DFT results

Calculations on bare Ta(110) following chlorine adsorption, 3.3 × 10¹⁴ cm⁻² Cl added (0.92 nm² cell) with r²SCAN+rVV10 yield a broken back-bond count per simulation cell of 0.
Calculations on the reconstructed clean β-Si<sub>3</sub>N<sub>4</sub>(0001) surface after replacement of 0.7 N atoms per nm² with 3 Br each (1.50 nm² cell) with r²SCAN+rVV10 (remark: a rebuilt layer, which a real surface needn't reach) yield a broken back-bond count per simulation cell of 2.
Calculations on initially bare α-MoO3(010), after replacing 1.5 O per nm² by S (1.29 nm² cell) with r²SCAN+rVV10 (remark: the slab may be too thin) yield a broken back-bond count per simulation cell of 0.
With r²SCAN+rVV10, we obtain for a rearranged form of bare C54-TiSi2(001), after adsorbing 5.1 Br per nm² (1.57 nm² cell) (remark: a rebuilt layer, which a real surface needn't reach) a broken back-bond count per simulation cell of 15.